We ran RPBE on a single Mo atom adsorbed on the Co(0001) surface at 1/4 ML S coverage (remark: the added element's arrangement is assumed) and found that its shortest distance to an Co atom at the most stable adsorption site is 2.29 angstrom, its adatom height at the lowest-energy site, relative to the outermost atom of the clean surface is 0.20 angstrom, its atoms-in-molecules (AIM) charge at the lowest-energy site is 1.00 e and its Hirshfeld spin moment (absolute value) of the adsorbed atom at its global-minimum adsorption site is 0.25 μB.